Calculations on PdP4 in P21/c, No. 14 with r2SCAN meta-GGA yield a color coordinate L* of 66, a redness (a*) of -1, a b* of -6 and a colour coordinate C* (CIELAB) of 6.